DFT results

PET-MAD-S 1.6+D3(BJ) (machine-learned potential) gives Mg<sub>2</sub>Cd<sub>3</sub>Se<sub>3</sub>Te<sub>2</sub> (space group R3m) an incompressibility of 45 GPa.
LDA gives SnH<sub>2</sub>F<sub>2</sub> (space group C2/c) (remark: doubtful: it includes the strain energy of another functional's geometry) an enthalpy of formation of -1.36 eV/atom.
r²SCAN+SOC gives MgAgZn<sub>2</sub>Se<sub>4</sub> (space group P1) a near-Fermi-level density of states (DOS, window half-width ≈ 0.4 eV) of 0.417 states/eV per atom.
r²SCAN+D3(BJ) predicts that CH4N2O (space group P21212) (at 0.5 GPa) (remark: doubtful) has a CBM effective mass of 1.91 m_e.
HSE06 predicts that YNi (space group P6<sub>3</sub>/mmc) has a near-Fermi-level density of states (DOS, window half-width ≈ 0.2 eV) of 0.359 states/eV per atom.
r²SCAN predicts that MoCrSb<sub>4</sub> (space group Cm) has a shortest Cr nearest-neighbour distance of 2.733 Å and a distance from Cr to its farthest first-shell neighbor of 3.054 Å.
r²SCAN gives AgInSTe (space group R3m) a density ρ of 5.389 g/cm³, an average nearest-neighbor distance of 2.631 Å, a lattice constant a of 4.373 Å, a cell length c of 21.34 Å and a mean distance d<sub>avg</sub> of the 4 nearest atoms from the Ag site of 2.668 Å.
PBEsol predicts that Ga<sub>4</sub>In<sub>3</sub>N<sub>7</sub> (space group R3m) has an enthalpy of formation of 0.04 eV/atom.
r²SCAN+rVV10 gives TaRe<sub>3</sub>S<sub>4</sub>Te<sub>4</sub> (space group Pm) a near-Fermi-level density of states (DOS, window half-width ≈ 0.4 eV) of 0.202 states/eV per atom.
WC gives Na<sub>2</sub>SrSnSe<sub>4</sub> (space group I-42m) a V/N of 28.6 Å3/atom.
HSE06 predicts that natrochalcite-type RbH<sub>3</sub>Cu<sub>2</sub>S<sub>2</sub>O<sub>10</sub> (on the lattice of KH3Cu2S2O10) has a maximum spin magnetic moment on a single atom of 0.777 μB.
r²SCAN gives InCoF6 (space group R-3) (remark: doubtful: the average over energy may be far from the value at the Fermi level itself, and can even change the other way) a near-Fermi-level density of states (DOS, window half-width ≈ 0.2 eV) of 0.652 states/eV per atom.